Q: What does PBEsol give for Pt [Fm-3m] (in shear on (111) along [-1-12], other stresses relaxed) (remark: sensitive to the electronic smearing)?
A: The true shear stress τ at γ = 1.4% is 0.86 GPa and the true shear stress τ at γ = 3.5% is 2.21 GPa.

Q: What does r2SCAN give for a free-standing 1.1 nm thick (100) film of Mo [Im-3m] (7 atomic layers, with 10.1 Cl atoms/nm² adsorbed in an ordered layer on the top face, 300 K, current along [001]) (remark: not checked against measurements; its moments are unsure; the adsorbed atoms are so close that they probably repel and overlap; a lower magnetic state may have been missed)?
A: The ballistic conductance per unit width at E − EF = -0.2 eV is 11.6 G₀/nm, the ballistic conductance per unit width at E − EF = -0.1 eV is 12.1 G₀/nm, the ballistic conductance per unit width at E − EF = +0.1 eV is 13.2 G₀/nm and the ballistic conductance per unit width at E − EF = +0.2 eV is 13.5 G₀/nm.